Simulation summary

| crystal | system | method | remark | NQCC C_Q for Ga-71 [MHz] | η (EFG) |
|---|---|---|---|---|---|
| low-density a-InGaZnO₄ (ρ = 5.24 g/cm³) | Ga atom (bonded to 4 O; 3.53 Å from the defect) at an O vacancy holding one H (charge +1; as H on metal; the missing O was bonded to 2 In and 2 Zn; nearest metals In at 2.2 Å, Zn at 2.3 Å, Zn at 3.2 Å, In at 3.3 Å and Ga at 3.5 Å) | r²SCAN | such values missed their lab check; a learned potential made the glass; includes a lasting rearrangement of the glass | 16.9 | 0.63 |